Simulation summary

Compound & Symmetry & Method & Density of electronic states g(E) within roughly 0.2 eV on either side of the Fermi level [states/eV per atom] \\
\hline
Hf$_{4}$MgN$_{2}$S & P-6m2, No. 187 & AM05 & 0.375 \\